At the DFT (r2SCAN) level, Ir2B3 (C2/m) (remark: metallic, and in good metals electrons carry most of the heat) shows a Pugh's ratio B/G of 3.47, a longitudinal sound velocity of 4.94 km s⁻¹, a transverse acoustic velocity of 2.26 km s⁻¹, a mean sound speed of 2.54 km s⁻¹, a Debye temperature T$_{D}$ of 350 K and a κ$_{min}$ of 1.1 W/(m·K).
At the r2SCAN shifted to the HSE06 gap level, CsNH$_{2}$ (No. 1) shows a direct-transition absorption onset at α = 1 × 10⁴ cm⁻¹ of 3.28 eV, a calculated excess of the optical onset over the energy gap of 0.18 eV, a direct-transition absorption onset at α = 10 × 10⁴ cm⁻¹ of 4.95 eV, an absorption coefficient at 589 nm from direct transitions of 0.00 per μm and a η$_{max}$ of an ideal 0.5 μm thick solar cell (direct transitions only) of 2.1 %.
Experiment gives Ca3Ti2O7 (Cmc21) a density of 3.75 g/cm³ (annealed at 1200 C). According to DFT (r2SCAN), Ca3Ti2O7 (Cmc21) has a shear modulus μ of 78.5 GPa, a Young's modulus E of 202 GPa, a Poisson's ratio of 0.28, a ρ of 3.81 g/cm3, a modulus of hydrostatic compression of 155 GPa and an elastic anisotropy index Aᵁ of 0.16.
According to DFT (r2SCAN), PbPt(PO$_{4}$)$_{2}$ (No. 12) has a mean Bader atomic volume of lead of 21.9 Å³, a mean Bader atomic volume of platinum of 12.0 Å³, a mean Bader atomic volume of phosphorus of 2.9 Å³ and a mean Bader atomic volume of oxygen of 14.3 Å³.
According to r2SCAN+SOC, CsBaAs$_{3}$ (No. 12) has a spin-orbit-induced spin splitting in the valence band of 0.00 meV, a valence-band spin-splitting constant of 0.00 eV Å, a conduction-band spin splitting of 0.00 meV and a spin-splitting parameter α of the conduction band of 0.00 eV Å.
According to r2SCAN+rVV10, CsKBr$_{2}$F$_{2}$ (No. 107) has a K quadrupolar coupling constant C$_{Q}$ (absolute value) of 1.62 MHz and a highest K NQR frequency of 0.808 MHz.
At the DFT (r2SCAN) level, Ce$_{2}$O(PO$_{4}$)$_{2}$ (No. 64) shows a mean Bader atomic volume of cerium of 15.8 Å³, a mean Bader atomic volume of phosphorus of 2.9 Å³ and a mean Bader atomic volume of oxygen of 17.1 Å³.
According to r2SCAN+U, CeNi(PO$_{4}$)$_{2}$ (No. 164) has a main component V$_{zz}$ of the EFG tensor at Ni of -0.095 ×10²¹ V/m², a Ni quadrupolar asymmetry parameter η$_{Q}$ of 0.03, a Ni quadrupolar coupling constant C$_{Q}$ (absolute value) of 0.371 MHz, a highest Ni NQR frequency of 0.185 MHz, a main component V$_{zz}$ of the EFG tensor at P of -0.93 ×10²¹ V/m² and a P quadrupolar asymmetry parameter η$_{Q}$ of 0.01.